Relaxed structures from a DFT study of Mn substituting for Ru at the coincidence interface of RuAl(110) with O-terminated α-quartz SiO2(0001)

They can include metastable forms and reference structures, such as a clean host or a free molecule. Learned potentials proposed many of the starting structures, and made any amorphous part.

A slab (Al66MnO72Ru65Si30, net moment 2.4 μB), relaxed in r2SCAN with the first 38 atoms held:
234
Lattice="0 8.4365 0 -14.9137 0 0 0 0 36.77" pbc="T T F"
Si -7.204 1.386 15.148
Si -12.244 1.448 15.185
Si -4.684 5.603 15.159
Si -9.737 5.685 15.162
Si -14.626 5.866 15.25
Si -2.287 1.564 15.309
O -5.94 1.934 15.997
O -3.353 5.96 16.013
O -13.342 0.714 16.137
O -10.944 1.733 16.104
O -10.786 4.905 16.141
O -5.75 5.009 16.231
O -13.321 6.007 16.181
O -8.534 6.11 16.173
O -8.107 0.61 16.287
O -1.005 1.626 16.315
O -3.445 1.168 16.419
O -0.766 5.387 16.441
Al -2.356 5.418 17.439
Al -5.171 1.172 17.478
Al -14.395 1.254 17.497
Ru -10.044 3.383 17.598
Ru -6.549 3.363 17.613
Al -11.093 0.989 17.743
Al -8.234 5.227 17.739
Al -11.251 5.661 17.727
Ru -9.485 7.542 17.656
Ru -12.856 7.611 17.681
Ru -3.693 7.573 17.708
Al -8.305 1.555 17.815
Ru -0.801 3.388 17.809
Al -14.129 5.356 17.78
Ru -6.838 7.683 17.772
Al -2.236 1.227 17.909
Ru -3.743 3.349 17.896
Al -5.337 5.646 17.859
Ru -0.823 7.485 17.901
Ru -12.723 3.238 17.984
O -13.849 2.84 6.515
O -3.941 2.79 6.52
O -1.365 6.987 6.505
O -8.906 2.721 6.586
O -11.406 6.955 6.598
O -6.418 6.985 6.592
O -14.805 1.984 7.493
O -4.862 2.014 7.595
O -12.31 6.101 7.626
O -2.321 6.217 7.553
O -9.784 1.904 7.668
O -7.321 6.195 7.673
Si -13.893 3.189 8.093
Si -8.885 3.176 8.137
Si -3.904 3.24 8.072
Si -6.386 7.44 8.143
Si -1.369 7.437 8.057
Si -11.423 7.354 8.166
O -2.021 0.367 8.547
O -9.603 4.502 8.648
O -4.53 4.61 8.582
O -12.161 0.229 8.694
O -7.046 0.358 8.651
O -14.597 4.504 8.656
O -2.672 2.876 9.045
O -12.68 2.799 9.081
O -7.62 2.885 9.101
O -10.178 7.028 9.142
O -5.139 7.109 9.113
O -0.156 7.074 9.057
Si -2.125 1.498 9.685
Si -14.578 5.692 9.74
Si -4.608 5.717 9.746
Si -12.165 1.428 9.768
Si -7.102 1.507 9.776
Si -9.631 5.644 9.784
O -10.677 1.659 10.345
O -13.097 5.895 10.349
O -0.686 1.808 10.357
O -8.162 5.869 10.413
O -3.164 5.988 10.425
O -5.651 1.75 10.45
O -3.145 0.976 10.829
O -8.155 1.052 10.916
O -5.641 5.191 10.875
O -13.168 1.053 10.991
O -10.642 5.183 10.967
O -0.663 5.327 10.961
Si -4.581 1.187 11.53
Si -9.638 1.252 11.516
Si -7.099 5.386 11.538
Si -14.644 1.339 11.578
Si -12.115 5.461 11.561
Si -2.138 5.508 11.582
O -5.073 8.215 12.142
O -0.334 0.002 12.245
O -7.545 3.987 12.212
O -2.605 4.081 12.177
O -10.071 8.3 12.213
O -12.644 4.135 12.307
O -9.653 2.457 12.59
O -12.093 6.668 12.631
O -4.417 2.252 12.739
O -14.618 2.488 12.718
O -7.029 6.535 12.671
O -2.111 6.603 12.781
Si -8.616 3.459 13.312
Si -3.533 3.455 13.337
Si -6.039 7.633 13.307
Si -11.105 7.739 13.321
Si -13.641 3.555 13.438
Si -1.216 7.783 13.425
O -6.902 0.408 13.913
O -11.974 0.524 13.894
O -4.506 4.581 13.928
O -9.375 4.741 13.912
O -14.522 4.741 14.098
O -2.16 0.431 14.164
O -7.92 2.687 14.529
O -5.181 6.995 14.502
O -10.321 7.054 14.542
O -12.828 2.853 14.634
O -2.596 2.951 14.567
O -0.221 7.22 14.566
Ru -12.733 1.351 19.648
Ru -6.72 1.248 19.702
Ru -3.726 5.443 19.716
Ru -9.724 5.491 19.737
Ru -0.832 5.542 19.742
Ru -0.733 1.231 19.794
Ru -9.74 1.257 19.776
Ru -3.823 1.289 19.785
Al -8.244 3.375 19.76
Al -5.326 3.4 19.849
Ru -12.699 5.44 19.758
Ru -6.782 5.497 19.777
Al -11.222 7.582 19.752
Al -5.241 7.584 19.805
Al -14.32 3.421 19.928
Al -11.103 3.4 19.912
Al -2.232 3.351 19.891
Al -14.136 7.592 19.854
Al -8.258 7.598 19.857
Al -2.349 7.637 19.882
Al -8.212 1.247 21.875
Al -14.183 1.265 21.913
Al -11.24 1.276 21.887
Al -5.292 1.274 21.914
Al -2.284 1.256 21.896
Ru -12.711 3.379 21.921
Ru -9.694 3.364 21.941
Ru -6.78 3.382 21.898
Ru -3.777 3.368 21.918
Al -14.216 5.489 21.892
Al -11.205 5.476 21.896
Al -8.256 5.502 21.903
Al -5.249 5.475 21.876
Al -2.292 5.491 21.916
Ru -12.692 7.59 21.893
Ru -9.747 7.601 21.907
Ru -6.741 7.586 21.926
Ru -3.793 7.594 21.928
Ru -0.78 7.592 21.912
Ru -0.801 3.373 21.968
Ru -12.715 1.239 24.023
Ru -9.727 1.276 24.011
Ru -6.758 1.267 24.03
Ru -3.772 1.261 24.013
Ru -0.787 1.262 24.013
Al -14.172 3.372 24.022
Al -11.24 3.374 24.014
Al -8.216 3.377 24.048
Al -5.284 3.371 23.998
Al -2.298 3.375 24.039
Ru -12.721 5.506 24.016
Ru -9.729 5.47 24.026
Ru -6.744 5.482 24.018
Ru -3.782 5.488 24.017
Ru -0.783 5.486 24.014
Al -14.219 7.592 24.021
Al -11.211 7.591 24.022
Al -8.259 7.59 24.035
Al -2.268 7.59 24.024
Al -5.263 7.596 24.054
Al -8.242 1.237 26.099
Al -14.228 1.279 26.104
Al -11.219 1.276 26.055
Al -5.252 1.252 26.128
Al -2.271 1.258 26.107
Ru -3.824 3.375 26.099
Ru -0.759 3.375 26.109
Al -14.223 5.469 26.105
Al -11.231 5.472 26.055
Al -8.232 5.511 26.096
Al -5.256 5.497 26.131
Al -2.272 5.49 26.107
Ru -3.729 7.592 26.14
Ru -12.674 3.372 26.192
Ru -9.699 3.376 26.213
Ru -6.791 3.373 26.203
Ru -12.761 7.594 26.231
Ru -9.828 7.59 26.228
Ru -6.76 7.594 26.159
Ru -0.732 7.591 26.203
Al -2.295 3.374 27.989
Ru -9.765 1.217 28.161
Ru -12.667 1.344 28.156
Al -14.305 3.374 28.241
Al -5.243 3.375 28.195
Ru -12.668 5.404 28.158
Ru -9.766 5.53 28.156
Al -8.197 7.592 28.238
Al -5.218 7.594 28.16
Ru -6.749 1.272 28.268
Ru -3.726 1.269 28.329
Ru -0.801 1.251 28.291
Mn -11.074 3.375 28.332
Ru -6.749 5.477 28.27
Ru -3.727 5.479 28.33
Ru -0.801 5.496 28.293
Al -2.244 7.592 28.259
Ru -8.321 3.373 28.384
Ru -14.077 7.592 28.428
Ru -11.468 7.591 28.475
Al -5.256 1.247 30.141
Al -5.257 5.506 30.142
Al -14.123 1.242 30.161
Al -8.333 1.338 30.173
Al -2.217 1.976 30.228
Ru -12.738 3.373 30.233
Al -2.22 4.768 30.227
Al -8.336 5.409 30.171
Al -14.124 5.5 30.162
Al -11.212 1.289 30.263
Al -11.21 5.455 30.263
Ru -9.708 7.591 30.254

A slab (Al66MnO72Ru65Si30, net moment 1.7 μB), relaxed in r2SCAN with the first 38 atoms held:
234
Lattice="0 8.4365 0 -14.9137 0 0 0 0 36.77" pbc="T T F"
Si -7.204 1.386 15.148
Si -12.244 1.448 15.185
Si -4.684 5.603 15.159
Si -9.737 5.685 15.162
Si -14.626 5.866 15.25
Si -2.287 1.564 15.309
O -5.94 1.934 15.997
O -3.353 5.96 16.013
O -13.342 0.714 16.137
O -10.944 1.733 16.104
O -10.786 4.905 16.141
O -5.75 5.009 16.231
O -13.321 6.007 16.181
O -8.534 6.11 16.173
O -8.107 0.61 16.287
O -1.005 1.626 16.315
O -3.445 1.168 16.419
O -0.766 5.387 16.441
Al -2.356 5.418 17.439
Al -5.171 1.172 17.478
Al -14.395 1.254 17.497
Ru -10.044 3.383 17.598
Ru -6.549 3.363 17.613
Al -11.093 0.989 17.743
Al -8.234 5.227 17.739
Al -11.251 5.661 17.727
Ru -9.485 7.542 17.656
Ru -12.856 7.611 17.681
Ru -3.693 7.573 17.708
Al -8.305 1.555 17.815
Ru -0.801 3.388 17.809
Al -14.129 5.356 17.78
Ru -6.838 7.683 17.772
Al -2.236 1.227 17.909
Ru -3.743 3.349 17.896
Al -5.337 5.646 17.859
Ru -0.823 7.485 17.901
Ru -12.723 3.238 17.984
O -13.852 2.837 6.517
O -3.941 2.789 6.521
O -1.364 6.989 6.505
O -8.908 2.719 6.587
O -11.407 6.956 6.598
O -6.419 6.984 6.592
O -14.808 1.983 7.498
O -4.862 2.013 7.596
O -12.311 6.102 7.625
O -2.321 6.217 7.552
O -9.785 1.904 7.67
O -7.321 6.194 7.674
Si -13.895 3.189 8.095
Si -8.886 3.175 8.138
Si -3.904 3.239 8.073
Si -6.386 7.439 8.143
Si -1.371 7.437 8.058
Si -11.425 7.354 8.166
O -2.025 0.365 8.55
O -9.603 4.502 8.649
O -4.53 4.609 8.583
O -12.163 0.228 8.695
O -7.047 0.356 8.652
O -14.597 4.506 8.655
O -2.671 2.876 9.046
O -12.681 2.799 9.083
O -7.621 2.884 9.102
O -10.18 7.028 9.142
O -5.139 7.108 9.113
O -0.158 7.074 9.059
Si -2.126 1.498 9.687
Si -14.579 5.692 9.74
Si -4.608 5.717 9.747
Si -12.166 1.428 9.769
Si -7.103 1.506 9.777
Si -9.632 5.644 9.784
O -10.678 1.659 10.346
O -13.098 5.897 10.349
O -0.686 1.806 10.357
O -8.163 5.87 10.414
O -3.164 5.987 10.425
O -5.652 1.749 10.451
O -3.145 0.978 10.832
O -8.156 1.051 10.917
O -5.642 5.192 10.875
O -13.168 1.053 10.993
O -10.643 5.182 10.966
O -0.664 5.325 10.961
Si -4.582 1.187 11.532
Si -9.639 1.251 11.516
Si -7.1 5.387 11.538
Si -14.645 1.339 11.579
Si -12.116 5.461 11.561
Si -2.138 5.507 11.582
O -5.074 8.214 12.143
O -0.335 0 12.245
O -7.547 3.987 12.211
O -2.606 4.08 12.176
O -10.072 8.299 12.213
O -12.647 4.135 12.306
O -9.653 2.456 12.591
O -12.094 6.667 12.633
O -4.419 2.252 12.741
O -14.62 2.486 12.72
O -7.03 6.534 12.672
O -2.111 6.602 12.782
Si -8.616 3.459 13.312
Si -3.534 3.455 13.337
Si -6.039 7.633 13.307
Si -11.106 7.738 13.321
Si -13.642 3.555 13.438
Si -1.216 7.782 13.425
O -6.903 0.408 13.913
O -11.974 0.524 13.895
O -4.506 4.581 13.928
O -9.375 4.741 13.912
O -14.522 4.74 14.098
O -2.161 0.431 14.164
O -7.919 2.687 14.529
O -5.182 6.995 14.503
O -10.321 7.054 14.542
O -12.827 2.853 14.633
O -2.597 2.951 14.568
O -0.221 7.22 14.566
Ru -12.732 1.353 19.649
Ru -6.719 1.246 19.701
Ru -3.725 5.442 19.713
Ru -9.725 5.492 19.737
Ru -0.829 5.542 19.743
Ru -0.731 1.233 19.795
Ru -9.741 1.259 19.776
Ru -3.825 1.291 19.782
Al -8.246 3.376 19.761
Al -5.328 3.402 19.848
Ru -12.699 5.442 19.761
Ru -6.783 5.499 19.777
Al -11.222 7.583 19.753
Al -5.238 7.582 19.804
Al -14.316 3.423 19.931
Al -11.105 3.402 19.912
Al -2.227 3.351 19.894
Al -14.138 7.593 19.855
Al -8.261 7.598 19.858
Al -2.346 7.637 19.881
Al -14.18 1.266 21.918
Al -11.241 1.277 21.892
Al -8.215 1.251 21.874
Al -5.294 1.274 21.913
Al -2.282 1.257 21.893
Ru -12.709 3.381 21.929
Ru -9.699 3.364 21.943
Ru -6.779 3.382 21.896
Ru -3.777 3.369 21.916
Al -14.213 5.49 21.896
Al -11.205 5.478 21.9
Al -8.258 5.5 21.902
Al -5.25 5.475 21.874
Al -2.29 5.491 21.912
Ru -12.692 7.591 21.894
Ru -9.747 7.602 21.908
Ru -6.743 7.586 21.923
Ru -3.792 7.595 21.924
Ru -0.779 7.593 21.914
Ru -0.795 3.373 21.972
Ru -12.71 1.246 24.035
Ru -9.727 1.269 24.015
Ru -6.763 1.261 24.024
Ru -3.772 1.262 24.006
Ru -0.788 1.26 24.012
Al -14.168 3.372 24.034
Al -11.23 3.374 24.035
Al -8.216 3.377 24.034
Al -5.291 3.371 23.997
Al -2.295 3.374 24.033
Ru -12.715 5.499 24.027
Ru -9.73 5.478 24.029
Ru -6.749 5.489 24.011
Ru -3.781 5.487 24.01
Ru -0.785 5.487 24.013
Al -14.218 7.592 24.022
Al -11.215 7.591 24.021
Al -8.263 7.59 24.037
Al -5.263 7.596 24.047
Al -2.271 7.59 24.024
Al -8.255 1.249 26.11
Al -14.233 1.284 26.099
Al -11.204 1.269 26.083
Al -5.249 1.251 26.119
Al -2.275 1.255 26.103
Ru -3.816 3.374 26.084
Ru -0.76 3.375 26.11
Al -14.228 5.463 26.099
Al -11.215 5.479 26.083
Al -8.246 5.498 26.105
Al -5.254 5.496 26.121
Al -2.276 5.493 26.103
Ru -6.76 7.593 26.145
Ru -3.738 7.592 26.138
Ru -12.645 3.372 26.248
Ru -9.697 3.376 26.182
Ru -6.78 3.372 26.166
Ru -12.776 7.594 26.213
Ru -9.833 7.59 26.237
Ru -0.739 7.591 26.204
Al -2.311 3.373 27.985
Ru -9.743 1.239 28.226
Ru -12.708 1.327 28.15
Al -14.331 3.373 28.245
Al -5.236 3.373 28.17
Ru -12.71 5.42 28.152
Ru -9.742 5.508 28.223
Al -8.224 7.592 28.19
Al -5.241 7.593 28.163
Ru -6.761 1.273 28.257
Ru -3.736 1.263 28.322
Ru -0.813 1.254 28.283
Ru -6.762 5.474 28.257
Ru -3.738 5.484 28.322
Ru -0.812 5.492 28.285
Al -2.252 7.591 28.258
Ru -11.034 3.375 28.426
Mn -8.276 3.373 28.36
Ru -14.089 7.592 28.434
Ru -11.48 7.59 28.446
Al -5.278 1.269 30.131
Al -5.279 5.476 30.131
Al -8.183 0.916 30.224
Al -14.147 1.188 30.164
Al -2.235 1.973 30.221
Ru -12.809 3.372 30.249
Al -2.238 4.772 30.221
Al -14.147 5.555 30.165
Al -8.183 5.831 30.223
Al -11.24 1.332 30.277
Al -11.24 5.414 30.277
Ru -9.855 7.591 30.312

A slab (Al66MnO72Ru65Si30, net moment 1.5 μB), relaxed in r2SCAN with the first 38 atoms held:
234
Lattice="0 8.4365 0 -14.9137 0 0 0 0 36.77" pbc="T T F"
Si -7.204 1.386 15.148
Si -12.244 1.448 15.185
Si -4.684 5.603 15.159
Si -9.737 5.685 15.162
Si -14.626 5.866 15.25
Si -2.287 1.564 15.309
O -5.94 1.934 15.997
O -3.353 5.96 16.013
O -13.342 0.714 16.137
O -10.944 1.733 16.104
O -10.786 4.905 16.141
O -5.75 5.009 16.231
O -13.321 6.007 16.181
O -8.534 6.11 16.173
O -8.107 0.61 16.287
O -1.005 1.626 16.315
O -3.445 1.168 16.419
O -0.766 5.387 16.441
Al -2.356 5.418 17.439
Al -5.171 1.172 17.478
Al -14.395 1.254 17.497
Ru -10.044 3.383 17.598
Ru -6.549 3.363 17.613
Al -11.093 0.989 17.743
Al -8.234 5.227 17.739
Al -11.251 5.661 17.727
Ru -9.485 7.542 17.656
Ru -12.856 7.611 17.681
Ru -3.693 7.573 17.708
Al -8.305 1.555 17.815
Ru -0.801 3.388 17.809
Al -14.129 5.356 17.78
Ru -6.838 7.683 17.772
Al -2.236 1.227 17.909
Ru -3.743 3.349 17.896
Al -5.337 5.646 17.859
Ru -0.823 7.485 17.901
Ru -12.723 3.238 17.984
O -13.852 2.837 6.517
O -3.941 2.789 6.521
O -1.364 6.989 6.505
O -8.907 2.719 6.586
O -11.407 6.956 6.597
O -6.419 6.984 6.591
O -14.808 1.983 7.497
O -4.861 2.013 7.596
O -12.311 6.102 7.625
O -2.321 6.217 7.552
O -9.785 1.904 7.669
O -7.321 6.194 7.672
Si -13.894 3.189 8.094
Si -8.885 3.176 8.137
Si -3.904 3.239 8.073
Si -6.386 7.439 8.142
Si -1.37 7.437 8.057
Si -11.425 7.354 8.165
O -2.025 0.365 8.55
O -9.602 4.503 8.648
O -4.53 4.608 8.583
O -12.162 0.229 8.694
O -7.047 0.356 8.652
O -14.597 4.505 8.655
O -2.67 2.876 9.045
O -12.681 2.799 9.082
O -7.62 2.884 9.1
O -10.179 7.028 9.141
O -5.139 7.108 9.112
O -0.157 7.074 9.058
Si -2.125 1.498 9.686
Si -14.579 5.692 9.74
Si -4.608 5.716 9.746
Si -12.166 1.428 9.769
Si -7.102 1.506 9.776
Si -9.632 5.644 9.783
O -10.678 1.66 10.346
O -13.098 5.896 10.349
O -0.685 1.806 10.356
O -8.163 5.87 10.413
O -3.164 5.987 10.425
O -5.651 1.749 10.45
O -3.145 0.979 10.832
O -8.156 1.052 10.917
O -5.642 5.191 10.875
O -13.167 1.052 10.992
O -10.643 5.182 10.966
O -0.664 5.326 10.961
Si -4.582 1.187 11.531
Si -9.639 1.252 11.516
Si -7.1 5.387 11.538
Si -14.644 1.339 11.579
Si -12.116 5.461 11.561
Si -2.138 5.508 11.582
O -5.074 8.215 12.143
O -0.335 0.001 12.245
O -7.546 3.987 12.211
O -2.606 4.081 12.176
O -10.072 8.3 12.213
O -12.645 4.135 12.306
O -9.653 2.457 12.591
O -12.093 6.668 12.631
O -4.42 2.253 12.74
O -14.619 2.487 12.718
O -7.03 6.534 12.672
O -2.111 6.602 12.781
Si -8.616 3.459 13.312
Si -3.534 3.455 13.337
Si -6.039 7.633 13.307
Si -11.106 7.739 13.32
Si -13.642 3.555 13.438
Si -1.216 7.783 13.425
O -6.902 0.408 13.913
O -11.974 0.524 13.894
O -4.506 4.581 13.928
O -9.375 4.741 13.912
O -14.522 4.74 14.098
O -2.161 0.431 14.164
O -7.92 2.687 14.529
O -5.181 6.995 14.503
O -10.321 7.053 14.541
O -12.827 2.853 14.633
O -2.597 2.951 14.567
O -0.221 7.22 14.565
Ru -12.731 1.353 19.648
Ru -6.721 1.247 19.7
Ru -3.724 5.442 19.714
Ru -9.725 5.491 19.738
Ru -0.831 5.543 19.743
Ru -0.731 1.232 19.795
Ru -9.741 1.259 19.777
Ru -3.823 1.291 19.784
Al -8.244 3.375 19.761
Al -5.328 3.401 19.847
Ru -12.698 5.441 19.76
Ru -6.783 5.498 19.776
Al -11.22 7.582 19.753
Al -5.24 7.583 19.803
Al -14.318 3.423 19.927
Al -11.104 3.402 19.911
Al -2.229 3.351 19.893
Al -14.135 7.593 19.856
Al -8.262 7.598 19.859
Al -2.347 7.638 19.88
Al -8.218 1.249 21.877
Al -14.181 1.264 21.915
Al -11.24 1.278 21.894
Al -5.293 1.275 21.908
Al -2.279 1.257 21.896
Ru -12.711 3.38 21.922
Ru -9.697 3.365 21.94
Ru -6.779 3.382 21.896
Ru -3.777 3.368 21.917
Al -14.214 5.492 21.893
Al -11.205 5.477 21.902
Al -8.261 5.502 21.905
Al -5.248 5.476 21.87
Al -2.288 5.491 21.916
Ru -12.689 7.591 21.898
Ru -9.75 7.602 21.914
Ru -6.742 7.587 21.922
Ru -3.792 7.595 21.922
Ru -0.78 7.593 21.912
Ru -0.795 3.373 21.969
Ru -12.717 1.253 24.031
Ru -9.732 1.275 24.024
Ru -6.758 1.266 24.02
Ru -3.773 1.264 24.006
Ru -0.782 1.265 24.014
Al -14.165 3.372 24.036
Al -11.238 3.373 24.02
Al -8.216 3.377 24.04
Al -5.288 3.371 24.003
Al -2.295 3.375 24.034
Ru -12.722 5.492 24.024
Ru -9.735 5.472 24.037
Ru -6.743 5.484 24.007
Ru -3.782 5.487 24.01
Ru -0.778 5.483 24.015
Al -14.214 7.592 24.011
Al -11.226 7.591 24.036
Al -8.258 7.59 24.029
Al -5.262 7.596 24.042
Al -2.269 7.59 24.019
Al -8.228 1.235 26.088
Al -14.215 1.274 26.128
Al -11.243 1.262 26.084
Al -5.259 1.259 26.119
Al -2.277 1.259 26.101
Ru -3.817 3.374 26.092
Ru -0.753 3.375 26.099
Al -14.211 5.474 26.128
Al -11.253 5.487 26.084
Al -8.218 5.514 26.083
Al -5.263 5.489 26.123
Al -2.278 5.489 26.101
Ru -6.748 7.593 26.146
Ru -3.742 7.592 26.127
Ru -12.624 3.373 26.241
Ru -9.683 3.376 26.205
Ru -6.809 3.374 26.202
Ru -12.769 7.594 26.201
Ru -9.814 7.591 26.236
Ru -0.758 7.591 26.167
Al -2.285 3.373 27.99
Ru -9.745 1.2 28.146
Ru -9.744 5.547 28.141
Ru -12.709 1.288 28.227
Al -14.248 3.372 28.185
Al -5.251 3.375 28.174
Ru -12.711 5.458 28.229
Al -8.141 7.592 28.224
Al -5.219 7.593 28.158
Al -2.262 7.592 28.242
Ru -6.754 1.284 28.261
Ru -3.741 1.269 28.305
Ru -0.815 1.27 28.306
Ru -6.755 5.464 28.263
Ru -3.74 5.477 28.305
Ru -0.814 5.477 28.305
Ru -10.981 3.376 28.442
Ru -8.389 3.372 28.422
Mn -14.205 7.592 28.378
Ru -11.417 7.589 28.434
Al -5.255 1.278 30.136
Al -5.254 5.472 30.136
Al -8.324 1.402 30.175
Al -14.265 1.627 30.217
Al -2.276 1.951 30.225
Al -2.277 4.791 30.225
Al -14.27 5.114 30.218
Al -8.327 5.343 30.173
Ru -9.609 7.592 30.237
Al -11.202 1.188 30.27
Ru -12.575 3.373 30.325
Al -11.2 5.557 30.27

A slab (Al66MnO72Ru65Si30, net moment 4.9 μB), relaxed in r2SCAN with the first 38 atoms held:
234
Lattice="0 8.4365 0 -14.9137 0 0 0 0 36.77" pbc="T T F"
Si -7.204 1.386 15.148
Si -12.244 1.448 15.185
Si -4.684 5.603 15.159
Si -9.737 5.685 15.162
Si -14.626 5.866 15.25
Si -2.287 1.564 15.309
O -5.94 1.934 15.997
O -3.353 5.96 16.013
O -13.342 0.714 16.137
O -10.944 1.733 16.104
O -10.786 4.905 16.141
O -5.75 5.009 16.231
O -13.321 6.007 16.181
O -8.534 6.11 16.173
O -8.107 0.61 16.287
O -1.005 1.626 16.315
O -3.445 1.168 16.419
O -0.766 5.387 16.441
Al -2.356 5.418 17.439
Al -5.171 1.172 17.478
Al -14.395 1.254 17.497
Ru -10.044 3.383 17.598
Ru -6.549 3.363 17.613
Al -11.093 0.989 17.743
Al -8.234 5.227 17.739
Al -11.251 5.661 17.727
Ru -9.485 7.542 17.656
Ru -12.856 7.611 17.681
Ru -3.693 7.573 17.708
Al -8.305 1.555 17.815
Ru -0.801 3.388 17.809
Al -14.129 5.356 17.78
Ru -6.838 7.683 17.772
Al -2.236 1.227 17.909
Ru -3.743 3.349 17.896
Al -5.337 5.646 17.859
Ru -0.823 7.485 17.901
Ru -12.723 3.238 17.984
O -13.852 2.835 6.514
O -3.941 2.789 6.518
O -1.367 6.983 6.504
O -8.907 2.718 6.584
O -11.406 6.954 6.595
O -6.418 6.982 6.589
O -14.806 1.979 7.496
O -4.86 2.009 7.592
O -12.308 6.099 7.623
O -2.321 6.211 7.554
O -9.783 1.901 7.666
O -7.32 6.191 7.67
Si -13.892 3.185 8.092
Si -8.884 3.172 8.135
Si -3.903 3.235 8.071
Si -6.384 7.436 8.141
Si -1.37 7.432 8.056
Si -11.422 7.351 8.164
O -2.024 0.36 8.549
O -9.602 4.498 8.649
O -4.532 4.602 8.585
O -12.16 0.225 8.694
O -7.045 0.352 8.652
O -14.595 4.501 8.655
O -2.669 2.872 9.042
O -12.677 2.796 9.078
O -7.618 2.881 9.097
O -10.175 7.025 9.138
O -5.137 7.104 9.11
O -0.155 7.07 9.055
Si -2.123 1.494 9.684
Si -14.576 5.689 9.738
Si -4.606 5.714 9.746
Si -12.163 1.426 9.767
Si -7.1 1.504 9.775
Si -9.629 5.642 9.782
O -10.675 1.657 10.343
O -13.095 5.893 10.347
O -5.648 1.748 10.448
O -0.683 1.803 10.353
O -8.159 5.867 10.41
O -3.161 5.985 10.421
O -3.143 0.976 10.831
O -8.153 1.051 10.916
O -5.638 5.192 10.878
O -13.165 1.053 10.991
O -10.64 5.184 10.966
O -0.661 5.325 10.96
Si -4.579 1.187 11.53
Si -9.636 1.252 11.514
Si -7.098 5.387 11.538
Si -14.642 1.34 11.577
Si -12.113 5.462 11.56
Si -2.136 5.508 11.58
O -5.073 8.215 12.143
O -0.33 0.003 12.247
O -7.544 3.988 12.213
O -2.604 4.082 12.177
O -10.068 8.301 12.214
O -12.641 4.137 12.308
O -9.651 2.459 12.588
O -12.092 6.671 12.628
O -4.417 2.254 12.737
O -14.617 2.491 12.714
O -7.03 6.536 12.67
O -2.11 6.605 12.777
Si -8.615 3.46 13.311
Si -3.533 3.456 13.336
Si -6.039 7.633 13.306
Si -11.104 7.74 13.32
Si -13.641 3.556 13.437
Si -1.215 7.784 13.424
O -6.902 0.408 13.913
O -11.973 0.525 13.894
O -4.505 4.581 13.928
O -9.375 4.741 13.912
O -14.521 4.741 14.098
O -2.16 0.431 14.163
O -7.92 2.687 14.529
O -5.181 6.995 14.502
O -10.321 7.053 14.541
O -12.828 2.853 14.633
O -2.596 2.951 14.567
O -0.221 7.22 14.566
Ru -12.732 1.353 19.65
Ru -6.72 1.248 19.7
Ru -3.724 5.442 19.712
Ru -9.726 5.492 19.737
Ru -0.829 5.543 19.744
Ru -0.731 1.232 19.796
Ru -9.742 1.259 19.776
Ru -3.823 1.291 19.782
Al -8.248 3.376 19.759
Al -5.326 3.401 19.846
Ru -12.699 5.442 19.762
Ru -6.783 5.497 19.776
Al -11.222 7.583 19.754
Al -5.24 7.583 19.803
Al -14.318 3.423 19.93
Al -11.106 3.402 19.913
Al -2.227 3.351 19.894
Al -14.136 7.593 19.857
Al -8.263 7.598 19.857
Al -2.343 7.638 19.879
Al -8.219 1.248 21.876
Al -14.181 1.264 21.92
Al -11.241 1.278 21.895
Al -5.291 1.273 21.91
Al -2.282 1.257 21.895
Ru -12.714 3.379 21.927
Ru -9.697 3.364 21.938
Ru -6.78 3.382 21.89
Ru -3.777 3.368 21.914
Al -14.214 5.49 21.899
Al -11.206 5.475 21.903
Al -8.263 5.502 21.903
Al -5.247 5.476 21.872
Al -2.29 5.491 21.914
Ru -12.691 7.591 21.902
Ru -9.751 7.601 21.911
Ru -6.745 7.587 21.92
Ru -3.788 7.595 21.917
Ru -0.776 7.593 21.916
Ru -0.795 3.373 21.973
Ru -12.714 1.241 24.039
Ru -9.728 1.284 24.023
Ru -6.761 1.265 24.02
Ru -3.771 1.265 24.009
Ru -0.789 1.26 24.016
Al -14.166 3.372 24.038
Al -11.246 3.374 24.016
Al -8.213 3.377 24.033
Al -5.289 3.371 23.991
Al -2.299 3.374 24.032
Ru -12.719 5.504 24.032
Ru -9.732 5.464 24.036
Ru -6.747 5.485 24.007
Ru -3.78 5.485 24.013
Ru -0.786 5.487 24.017
Al -14.213 7.592 24.036
Al -11.21 7.591 24.033
Al -8.275 7.59 24.028
Al -5.247 7.595 24.023
Al -2.273 7.59 24.021
Al -8.246 1.232 26.096
Al -14.237 1.283 26.101
Al -11.207 1.265 26.075
Al -5.253 1.262 26.121
Al -2.28 1.254 26.113
Ru -3.824 3.375 26.088
Ru -0.768 3.375 26.106
Al -14.232 5.465 26.102
Al -11.217 5.482 26.075
Al -8.236 5.516 26.092
Al -5.257 5.487 26.123
Al -2.281 5.493 26.114
Ru -6.731 7.594 26.099
Ru -3.739 7.592 26.134
Ru -12.624 3.372 26.245
Ru -9.705 3.376 26.209
Ru -6.813 3.373 26.185
Ru -0.748 7.592 26.196
Ru -12.759 7.593 26.279
Ru -9.831 7.59 26.25
Al -2.32 3.374 27.987
Ru -12.703 1.342 28.135
Ru -12.705 5.406 28.138
Al -8.099 7.593 28.123
Ru -9.739 1.138 28.226
Ru -6.762 1.278 28.238
Al -14.332 3.374 28.215
Al -5.26 3.375 28.172
Ru -6.763 5.471 28.239
Ru -9.738 5.609 28.223
Al -5.231 7.594 28.16
Ru -3.75 1.266 28.334
Ru -0.816 1.264 28.294
Ru -3.752 5.481 28.335
Ru -0.817 5.482 28.295
Al -2.253 7.592 28.256
Ru -10.991 3.375 28.441
Ru -8.376 3.373 28.352
Ru -14.13 7.592 28.454
Ru -11.521 7.592 28.545
Al -5.309 1.278 30.14
Al -5.312 5.472 30.141
Al -14.126 1.127 30.172
Al -11.271 1.396 30.233
Al -8.277 1.722 30.209
Al -2.249 1.97 30.224
Ru -12.851 3.372 30.225
Al -2.251 4.775 30.224
Al -8.278 5.025 30.21
Al -11.27 5.348 30.232
Al -14.128 5.616 30.172
Mn -9.658 7.591 30.243
